{"formula": "tricalcium dinitride", "sg": "C2/m", "xc": "r2SCAN+rVV10", "ΔE_f [eV atom⁻¹]": -0.97, "experimental value": "Ca3N2 (Ia-3): formation enthalpy -431 kJ/mol (single crystal, 298 K)"}
{"formula": "InAlBi2", "sg": "I-42d", "case": "(116) surface", "xc": "r2SCAN+rVV10", "γ_surf [J m-2]": 0.55}